Calculations on D019 WIr₃ (P6₃/mmc, no. 194) with GGA-PBEsol yield a ρ_el-ph (T = 300 K, lowest-resistivity direction) of 14.14 uOhm cm, a ρ_max/ρ_min over crystal directions of 1.22, a phonon-limited electrical resistivity at 77 K from the Ziman formula of 2.27 uOhm cm, a temperature coefficient of resistivity (TCR) due to electron-phonon scattering at room temperature of 0.36 % per K, an electron mean free time in the Drude model at room temperature of 11.8 fs and a plasma frequency (PBEsol) of 5.08 eV.